Ag<sub>5</sub>Al in P-62m, hexagonal by DFT-r2SCAN -> mean Ag Bader volume 17.8 Å³, mean Al Bader volume 12.0 Å³
C<sub>12</sub>H<sub>12</sub>NaO<sub>12</sub>Tb in C222<sub>1</sub>, orthorhombic by r²SCAN+rVV10 -> mean Na Bader volume 8.7 Å³, mean Tb Bader volume 13.2 Å³, mean H Bader volume 4.0 Å³, mean C Bader volume 8.4 Å³, mean O Bader volume 16.5 Å³
InTaF<sub>6</sub> in R-3m, rhombohedral by DFT-r2SCAN -> mean In Bader volume 28.4 Å³, mean Ta Bader volume 8.7 Å³, mean F Bader volume 16.4 Å³
ScPd<sub>8</sub>Ga<sub>2</sub> in C2/m, monoclinic by DFT-r2SCAN -> mean Sc Bader volume 10.0 Å³, mean Pd Bader volume 16.7 Å³, mean Ga Bader volume 11.4 Å³
LiCdBO3 in P-1 by DFT-r2SCAN -> mean Li Bader volume 2.9 Å³, mean Cd Bader volume 15.5 Å³, mean B Bader volume 1.5 Å³, mean O Bader volume 15.3 Å³
MoPd6In in P4/mmm by DFT-r2SCAN -> mean Mo Bader volume 13.6 Å³, mean Pd Bader volume 15.8 Å³, mean In Bader volume 14.8 Å³
yttrium borate (YBO<sub>3</sub>) in Ama2, orthorhombic by DFT-r2SCAN -> mean Y Bader volume 12.5 Å³, mean B Bader volume 1.6 Å³, mean O Bader volume 15.0 Å³
chromium orthovanadate (CrVO<sub>4</sub>) in P2<sub>1</sub>, monoclinic by r²SCAN+U -> mean Cr Bader volume 7.7 Å³, mean V Bader volume 6.3 Å³, mean O Bader volume 11.5 Å³
MgZr<sub>2</sub>Zn<sub>6</sub> in P6/mmm, hexagonal by DFT-r2SCAN -> mean Mg Bader volume 6.5 Å³, mean Zr Bader volume 15.8 Å³, mean Zn Bader volume 19.0 Å³
Lu<sub>2</sub>MoO<sub>6</sub> in I4<sub>1</sub>/acd, tetragonal by DFT-r2SCAN -> mean Lu Bader volume 11.8 Å³, mean Mo Bader volume 9.3 Å³, mean O Bader volume 12.9 Å³
NiAuGa in C2/m, monoclinic by DFT-r2SCAN -> mean Ni Bader volume 11.5 Å³, mean Au Bader volume 20.1 Å³, mean Ga Bader volume 11.9 Å³
Ca<sub>2</sub>HfO<sub>4</sub> in Pbca, orthorhombic by DFT-r2SCAN -> mean Ca Bader volume 12.3 Å³, mean Hf Bader volume 9.8 Å³, mean O Bader volume 15.4 Å³
Tl2CrUCl8 in P-1 by r²SCAN+U+rVV10 -> mean Tl Bader volume 30.7 Å³, mean Cr Bader volume 12.2 Å³, mean U Bader volume 19.1 Å³, mean Cl Bader volume 30.9 Å³
Y3Co2Zn4 in C2/m by DFT-r2SCAN -> mean Y Bader volume 16.1 Å³, mean Co Bader volume 20.9 Å³, mean Zn Bader volume 20.8 Å³
Sc<sub>13</sub>Co<sub>2</sub> in P-1, triclinic by DFT-r2SCAN -> mean Sc Bader volume 20.1 Å³, mean Co Bader volume 36.9 Å³
V2Ni3Pt in Pmm2 by DFT-r2SCAN -> mean V Bader volume 9.4 Å³, mean Ni Bader volume 11.9 Å³, mean Pt Bader volume 17.5 Å³
VRh<sub>2</sub>Zn in Fm-3m, cubic by DFT-r2SCAN -> mean V Bader volume 9.4 Å³, mean Rh Bader volume 16.8 Å³, mean Zn Bader volume 10.7 Å³
LaHfAuAs<sub>3</sub> in P2<sub>1</sub>/m, monoclinic by DFT-r2SCAN -> mean La Bader volume 21.9 Å³, mean Hf Bader volume 13.9 Å³, mean Au Bader volume 21.6 Å³, mean As Bader volume 26.9 Å³
ScZrZn3 in Cmcm by DFT-r2SCAN -> mean Sc Bader volume 13.0 Å³, mean Zr Bader volume 16.1 Å³, mean Zn Bader volume 20.0 Å³
Co<sub>2</sub>HfIn in P4/mmm, tetragonal by DFT-r2SCAN -> mean Co Bader volume 15.6 Å³, mean Hf Bader volume 13.4 Å³, mean In Bader volume 18.1 Å³
CsCl-type TmIr by DFT-r2SCAN -> mean Tm Bader volume 13.4 Å³, mean Ir Bader volume 24.3 Å³
Y<sub>4</sub>AlGe<sub>3</sub> in Pmm2, orthorhombic by DFT-r2SCAN -> mean Y Bader volume 17.5 Å³, mean Al Bader volume 25.2 Å³, mean Ge Bader volume 30.4 Å³
Sr<sub>2</sub>Rh in Pnma, orthorhombic by DFT-r2SCAN -> mean Sr Bader volume 22.6 Å³, mean Rh Bader volume 45.0 Å³
Y<sub>2</sub>Ni<sub>3</sub>RuGa<sub>4</sub> in P-4m2, tetragonal by DFT-r2SCAN -> mean Y Bader volume 15.3 Å³, mean Ni Bader volume 16.3 Å³, mean Ru Bader volume 20.1 Å³, mean Ga Bader volume 16.1 Å³